rhombohedral Ru2Co2NiSi10 in #160, biaxially strained by +3% in the (0001) plane / r²SCAN / ε⊥ (normal to the (0001) plane): -2.647 %
trigonal Nb3CN2 in #164, biaxially strained by +1.2% in the (0001) plane / GGA-PBEsol / ε⊥ (normal to the (0001) plane): -1.295 %
rhombohedral SnSi6C7 in #160, biaxially strained by +3% in the (0001) plane / r²SCAN / ε⊥ (normal to the (0001) plane): -0.591 %
NaNbS2 in P63/mmc, -2.25% biaxial strain in the (0001) plane / GGA-PBE / ε⊥ (normal to the (0001) plane): 1.382 %
NiAs-type MoN in P63/mmc, -0.5% biaxial strain in the (0001) plane / GGA-PBEsol / ε⊥ (normal to the (0001) plane): 0.310 %
SiGe in P-6m2, -1.6% biaxial strain in the (0001) plane / r²SCAN / ε⊥ (normal to the (0001) plane): 0.449 %
rhombohedral Cs2ZnSeSO6 in #166, biaxially strained by +0.5% in the (0001) plane / GGA-PBEsol / ε⊥ (normal to the (0001) plane): -0.599 %
rhombohedral Ta2SSe3 in #160, biaxially strained by -1.5% in the (0001) plane / PBE+D3(BJ) / ε⊥ (normal to the (0001) plane): 0.531 %
In3GaN4 in P3m1, +1% biaxial strain in the (0001) plane / GGA-PBEsol / ε⊥ (normal to the (0001) plane): -0.697 %
corundum-type indium oxide, biaxially strained by +1% in the (0001) plane / GGA-PBE / ε⊥ (normal to the (0001) plane): -0.983 %
trigonal ScGe2SbTe5 in #156, biaxially strained by +0.5% in the (0001) plane / rev-vdW-DF2 / ε⊥ (normal to the (0001) plane): -0.429 %
Ca2NBr in R-3m, +1.5% biaxial strain in the (0001) plane / GGA-PBEsol / ε⊥ (normal to the (0001) plane): -0.784 %
trigonal Ti2W3CN4 in #156, biaxially strained by -1% in the (0001) plane / GGA-PBEsol / ε⊥ (normal to the (0001) plane): 0.402 %
InGaS2 in P63mc, +1.5% biaxial strain in the (0001) plane / r2SCAN+D3(BJ) / ε⊥ (normal to the (0001) plane): -0.902 %
rhombohedral Ag2Mg2CO in #160, biaxially strained by +0.8% in the (0001) plane / GGA-PBEsol / ε⊥ (normal to the (0001) plane): -0.721 %
trigonal ZrTa2C3 in #164, biaxially strained by +3.6% in the (0001) plane / r²SCAN / ε⊥ (normal to the (0001) plane): -2.162 %
trigonal GaAlAsSb in #156, biaxially strained by +2% in the (0001) plane / GGA-PBEsol / ε⊥ (normal to the (0001) plane): -0.871 %
trigonal Zn2PCl in #156, biaxially strained by +0.75% in the (0001) plane / PBE+D3(BJ) / ε⊥ (normal to the (0001) plane): -0.432 %
trigonal YSc5N6 in #164, biaxially strained by -1.2% in the (0001) plane / GGA-PBEsol / ε⊥ (normal to the (0001) plane): 0.562 %
rhombohedral WMoS4 in #160, biaxially strained by -2.4% in the (0001) plane / PBE+D3(BJ) / ε⊥ (normal to the (0001) plane): 1.258 %
hexagonal MgZnSe2 in #186, biaxially strained by +1.2% in the (0001) plane / GGA-PBE / ε⊥ (normal to the (0001) plane): -0.881 %
TaW2MoN4 in P3m1, -1.2% biaxial strain in the (0001) plane / GGA-PBEsol / ε⊥ (normal to the (0001) plane): 1.062 %
2H-silicon carbide, biaxially strained by +2% in the (0001) plane / GGA-PBE / ε⊥ (normal to the (0001) plane): -0.356 %
trigonal HfSiC2 in #156, biaxially strained by -1.5% in the (0001) plane / GGA-PBE / ε⊥ (normal to the (0001) plane): 0.750 %
Ti2SSe2Te in P3m1, +3% biaxial strain in the (0001) plane / rev-vdW-DF2 / ε⊥ (normal to the (0001) plane): -2.712 %
Mg2TiGeO6 in R3, +2.4% biaxial strain in the (0001) plane / GGA-PBEsol / ε⊥ (normal to the (0001) plane): -1.531 %
MgGeN2 in P3m1, +3% biaxial strain in the (0001) plane / GGA-PBEsol / ε⊥ (normal to the (0001) plane): -1.498 %
rhombohedral YFe3 in #166, biaxially strained by -1% in the (0001) plane / GGA-PBEsol / ε⊥ (normal to the (0001) plane): 0.715 %
Ga3N2Sb in P3m1, +2.25% biaxial strain in the (0001) plane / r2SCAN+rVV10 / ε⊥ (normal to the (0001) plane): -1.061 %
rhombohedral KSn4P3O12 in #161, biaxially strained by -1.2% in the (0001) plane / GGA-PBE / ε⊥ (normal to the (0001) plane): 0.642 %
hexagonal Ni3N (nickel nitride) in #182, biaxially strained by +1% in the (0001) plane / GGA-PBE / ε⊥ (normal to the (0001) plane): -1.128 %
rhombohedral Nb5Al2C3 in #166, biaxially strained by +0.75% in the (0001) plane / GGA-PBEsol / ε⊥ (normal to the (0001) plane): -0.572 %